With r²SCAN+SOC, we obtain for a neutral Ga vacancy defect (next to 2 Ga and 8 Nb) in triclinic Nb10Ga3Sn3 [P1] (32-atom supercell, elemental reference states) (remark: doubtful: it includes the strain energy of another functional's geometry) a defect formation energy of 3.31 eV.
Calculations on a neutral B vacancy defect (site 5 of 5) in monoclinic AlB5P5As [Pm] (24-atom host supercell) with DFT-PBEsol yield a density of states within about 0.4 eV of the Fermi level of 0.191 states/eV per atom.